Calculated properties

| crystal | space group | case | theory | remark | result |
|---|---|---|---|---|---|
| Sr- and Nb-codoped o-ZrO2 (Pca2₁), Sr at 3.12% and Nb at 6.25% of the cation sublattice | - | stress-free, one quasi-random Zr29Nb2SrO64 cell, uniform polarization reversal with oxygen crossing the cation planes, through Pbcm | r2SCAN+rVV10 | not checked against measurements | switching barrier 121.3 meV per formula unit; energy of the reversed state relative to the start, with the dopants left in place -0.7 meV per formula unit; spontaneous polarization (half the charge switched along c) 66.2 μC/cm² |
| aluminum oxide (Al2O3) | - | primary knock-on aluminum atom, corundum structure, bonded to 6 O, 190-atom cell at 0 K, kicked about 3° off [000-1], 61° from pointing at a bonded neighbour, on a line that passes 0.2 Å from the Al atom 3.8 Å ahead, one trajectory after a recoil of 15.7 eV | HSE06 on r2SCAN geometries | not checked against measurements | potential energy over the perfect crystal's (at the trajectory's highest frame) 10.61 eV |
| a-In–Ga–Zn–O with cation ratio In:Ga:Zn = 1:3:6 | - | Zn atom (neighbours O at 1.91, 1.96 and 2.02 Å; H at 1.67 Å; nearest metal Zn at 2.88 Å; 1.67 Å from the defect) at an O vacancy with one H 2.4 Å away (charge -1; as H on metal; the missing O was bonded to 2 In, 1 Ga and 1 Zn; the metals nearest to the vacant site are In at 1.7 Å, Ga at 1.9 Å, Zn at 2.3 Å, In at 2.6 Å and Zn at 3.4 Å) | HSE06 ΔSCF on r2SCAN geometries | not checked against measurements; a learned potential made the glass; it may ionize in a larger cell; metals trap two of the electrons, and in HSE06 such forms are almost never as stable as charge +1; without the cell's charged background, about 0.2 eV higher per unit of positive charge | core-level Zn 2p binding-energy shift (relative to its element's mean in the defect-free film) -0.20 eV |
| Ge(111) with 1 ML on-top H (one per top Ge) and 14.4 O/nm² adsorbed | - | 1.25 nm² cell | r2SCAN+rVV10 | a rebuilt layer, which a real surface needn't reach; from a provisional projection | mean O-Ge ICOHP (added O bonded to 2 Ge) -7.49 eV; mean O-Ge bond order ICOBI (added O bonded to 2 Ge) 0.76 |
| HCOOH on acac-precovered Rh(211) (1.7 acac/nm²) | - | 1.78 nm² cell, acac: acetylacetonate | RPBE//rev-vdW-DF2 | the same calculation in rev-vdW-DF2 missed its lab check on clean surfaces; the clean surface's cell may differ in width | change in adsorption energy from the clean surface (positive if weaker) 0.20 eV |
| a-In–Ga–Zn–O with cation ratio In:Ga:Zn = 5:1:6 | - | O atom (bonded to 2 In and 2 Zn; 3.96 Å from the defect) at interstitial H (charge -1; as H on metal; nearest metals In at 1.9 Å, In at 2.1 Å, Zn at 2.7 Å, Zn at 2.9 Å and In at 3.1 Å) | r2SCAN meta-GGA | such values missed their lab check; a learned potential made the glass; usually not the lowest form at this charge | quadrupole coupling C_Q of ¹⁷O 3.11 MHz; field-gradient asymmetry η 0.17 |
| Mo(CO)6 on Si-terminated tetragonal MoSi2(112) in the presence of preadsorbed chlorine (6.1 × 10¹⁴ atoms/cm²) | - | 1.65 nm² cell | rev-vdW-DF2 | the surface itself rearranges; the search may have missed a lower arrangement of the layer; may include a further rebuilding of the surface | longest Mo-C bond length within the adsorbate 2.06 Å; C-O bond length within the adsorbate 1.15 Å |
| amorphous In-Ga-Zn oxide (In:Ga:Zn = 2:1:3) | - | Zn atom (bonded to 4 O; 3.56 Å from the defect) at an O vacancy holding one H (charge -1; as H on metal; the missing O was bonded to 2 In and 1 Ga; nearest metals In at 1.9 Å, Ga at 1.9 Å, In at 2.4 Å, Zn at 2.6 Å and Zn at 3.3 Å) | r2SCAN meta-GGA | such values missed their lab check; a learned potential made the glass; it may ionize in a larger cell; metals trap two of the electrons, and in HSE06 such forms are almost never as stable as charge +1; the sign means little, as η is near 1 | quadrupole coupling C_Q of ⁶⁷Zn 12.9 MHz; field-gradient asymmetry η 0.92 |
| H diffusion along the Mo(110)/N-terminated TiN(111) coincidence interface | - | matched at 14:13 surface cells, rotated by 0.8°, TiN strained by 0.2% and -2.7% | GGA-PBEsol | the same calculation in r2SCAN missed its lab check; an idealized interface | segregation energy from its most stable site in bulk Mo (negative if bound) -0.78 eV |
| nitrided GeO2/Ge(001) | - | Ge atom (bonded to 3 Ge at 2.53 to 2.64 Å; 0.0 Å from the defect's centre; 0.5 Å into the Ge from the interface) at a Ge dangling bond (backed by three Ge) (charge -1; 0.5 Å into the Ge from the interface) in a stack | HSE06 ΔSCF | atoms' shifts narrowly missed their lab check; one small model of the interface | core-level Ge 2p binding-energy shift (relative to the mean line inside the Ge without the defect) -0.96 eV |
| monoclinic ZrO2 | P21/c | Si on Zr's site next to Ti on Zr's site, in its lowest form at each charge | r2SCAN meta-GGA | not checked against measurements | relaxation volume (charge 0) -2.2 Å³; slope of the formation energy with tensile biaxial strain in the (001) plane (charge 0) 239 meV/%; slope of the formation energy with tensile strain under uniaxial stress along [100] (charge 0) 39 meV/% |
| a single Ag adatom on Fe(100) | - | - | RPBE | the same calculation in r2SCAN+rVV10 missed its lab check on barriers | hopping diffusion barrier in the easiest direction 0.348 eV; barrier for exchange with a surface atom 0.867 eV |
| tungsten-containing Σ = 3 (111)[1-10] symmetrical tilt (coherent twin) boundary in face-centred cubic Ir | - | 1.3 solute atoms per nm² | r2SCAN meta-GGA | this method missed its lab check | segregation energy from its most stable site in bulk Ir (negative if bound) (most stable site) -0.08 eV |
| aluminum nitride (AlN) | - | O-Y pair (O_N–Y_Al), charge 0, spin 1/2, about C1 symmetry, nucleus: Al with 4 N at 1.86 to 1.90 Å, 3.09 Å from the atom with the most spin | HSE06 hybrid DFT | this charge is never the stable one; the sign means little, as η is near 1 | quadrupole coupling eQVzz/h of ²⁷Al 2.21 MHz; field-gradient asymmetry η 0.97 |
| reaction WOCl4* + Si* → WOCl3* + SiCl* on Si-terminated tetragonal WSi2(112) precovered with 12.1 O per nm² | - | 1.24 nm² cell | harmonic transition-state theory on r2SCAN+rVV10//rev-vdW-DF2 | the same calculation in rev-vdW-DF2 missed its lab check on clean surfaces' barriers; the surface itself rearranges; the layer rearranges into a higher form than its reference, and a lower one may exist; an adsorbed state may be short-lived; the barrier may be far too high, as the path may not begin at the reactant's lowest pose; may include a further rebuilding of the surface; a lower path may have been missed | log10 of the backward rate constant in s⁻¹ (300 °C, per site at unit coverages) -28.8 |
| amorphous oxide of In and Zn in the atomic ratio 5:1 | - | In atom (neighbours O at 2.17, 2.17, 2.17, 2.18, 2.20 and 2.23 Å; nearest metal In at 3.06 Å; 3.67 Å from the defect) at an O vacancy (charge +2; the missing O was bonded to 3 In; nearest metals In at 2.3 Å, In at 2.5 Å, In at 3.0 Å, In at 3.6 Å and In at 3.7 Å) | LAK ΔSCF on r2SCAN geometries | not checked against measurements; a learned potential made the glass; includes a lasting rearrangement of the glass; without the cell's charged background, about 0.2 eV higher per unit of positive charge | core-level In 3d binding-energy shift (relative to its element's mean in the defect-free film) -0.13 eV |